DFT results

Task: estimate the DFT-PBEsol result for the (110) surface of chromium tantalum carbide (CrTaC2) in P4/mmm (6.5 Å film).
Answer: mean distance to the nearest neighbour 2.067 Å, distance between the film's outermost nuclei 4.411 Å and shortest distance between two atoms 1.917 Å

Q: What does DFT (r2SCAN) give for the (001) surface of strontium gallium germanide (Sr2Ga2Ge) in C2/m (10.5 Å film)?
A: The calculated band gap is 0.00 eV.

Q: What does DFT (LDA) give for a (001) slab of intermetallic TaPd2 (about 12 Å thick, with Ni for the outermost Pd)?
A: The calculated band gap is 0.00 eV.

Task: estimate the DFT-PBEsol result for a neutral interstitial hydrogen atom in intermetallic UAl3 in Pm-3m (32-atom cell, U-rich).
Answer: defect formation energy -0.29 eV

Task: estimate the DFT-PBEsol result for the (100) surface of barium nickel silicide (BaNiSi) in P4/nmm (8.0 Å film).
Answer: work function 2.75 eV

Task: estimate the DFT-PBEsol result for the intermetallic Ti7Ni3 (10-10) surface in P6_3mc (13.5 Å film).
Answer: density of states within about 0.2 eV of the Fermi level 1.339 states/eV per atom

Q: What does DFT (r2SCAN) give for a substitutional arsenic impurity at the silicon site in manganese cobalt silicide (MnCo2Si) in P4/mmm (1 in 8)?
A: The lattice constant a is 3.904 Å, the lattice constant c is 2.905 Å, the mean distance from the doped site to its 14 nearest neighbours is 2.618 Å and the change in volume per atom is 1.076 %.

Q: What does DFT-PBEsol give for the β-BiCsS2 (001) surface in P2_1/c (10.8 Å film)?
A: The electron affinity is 2.61 eV.

Q: What does DFT-PBEsol give for a substitutional aluminum impurity at the germanium site in a sheet of GeO (6.25% Al) (remark: doubtful)?
A: The ionization energy is 4.22 eV.

Q: What does MACE-MPA-0 (machine-learned potential) give for Y2PdGe in Amm2?
A: The shear modulus (Hill average) is 33.10 GPa, the Young's modulus (Hill average) is 86.65 GPa, the Poisson's ratio (Hill average) is 0.309, the longitudinal speed of sound in a polycrystal is 4.326 km/s, the transverse speed of sound in a polycrystal is 2.274 km/s and the elastic Debye temperature is 265.6 K.

Task: estimate the PET-MAD-S 1.6 (machine-learned potential) result for intermetallic TaMo5 in P-3m1.
Answer: lowest optical phonon at the zone centre (negative if imaginary) 142.1 cm⁻¹

Task: estimate the DFT (r2SCAN) result for a neutral interstitial boron atom in strontium niobium oxide (SrNb5O8) in P4/m (28-atom cell).
Answer: largest shift of a host atom 0.093 Å

Task: estimate the DFT-PBEsol result for a neutral rhodium-on-tin antisite defect in intermetallic Sc5Rh4Sn in P4/mmm (40-atom cell).
Answer: density of states within about 0.4 eV of the Fermi level 0.458 states/eV per atom

Task: estimate the DFT-PBEsol result for the (010) surface of Cs2K2OsO4 in C2/m (6.4 Å film).
Answer: surface energy 0.37 J/m2

Task: estimate the vdW-DF-cx result for a neutral V-on-W antisite in W2VSnS8 in Imm2 (24-atom cell, from the pure elements) (remark: doubtful: it includes the strain energy of another functional's geometry).
Answer: defect formation energy -0.29 eV

Task: estimate the r²SCAN+rVV10 result for the intermetallic NiCu5 (11-20) surface in P-3m1 (7.5 Å film).
Answer: density of states within about 0.2 eV of the Fermi level 0.442 states/eV per atom, spin polarisation near the Fermi level -18.62 % and largest spin moment on one atom 0.643 μB

Task: estimate the DFT-PBEsol result for yttrium nickel germanide (Y2NiGe2) in C2/m.
Answer: density of states within about 0.4 eV of the Fermi level 0.653 states/eV per atom

Q: What does r²SCAN+D3(BJ) give for a neutral missing hafnium atom (site 3 of 4) in Hf2Se3Te in P3m1 (36-atom cell)?
A: The density of states within about 0.4 eV of the Fermi level is 0.099 states/eV per atom.

Q: What does DFT-PBEsol give for a (110) slab of intermetallic HfPd2Sn (about 9 Å thick, with Ti for the outermost Hf)?
A: The work function is 4.39 eV.

Q: What does SOGGA give for a substitutional phosphorus impurity at the ruthenium site in rutile RuO2 (25% P)?
A: The density of states within about 0.4 eV of the Fermi level is 0.347 states/eV per atom.

Task: estimate the DFT-PBEsol result for the intermetallic PtAu4 (101) surface in I4/m (10.3 Å film).
Answer: surface energy 1.41 J/m2

Q: What does r²SCAN+rVV10 give for Cu3Ba4O6Se in Im-3m?
A: The density of states within about 0.4 eV of the Fermi level is 0.156 states/eV per atom.

Q: What does DFT (LDA) give for a substitutional zinc impurity at the indium site (next to 8 In, 2 La and 2 Y) in intermetallic LaYIn6 in P4/mmm (1 in 24) (remark: doubtful: it includes the strain energy of another functional's geometry)?
A: The substitution energy is 0.53 eV.

Task: estimate the DFT (r2SCAN) result for a substitutional zirconium impurity at the zinc site in chalcopyrite SnZnAs2 in I-42d (1 in 8).
Answer: lattice constant a 5.918 Å, lattice constant c 11.86 Å, mean distance from the doped site to its 4 nearest neighbours 2.601 Å and change in volume per atom 2.617 %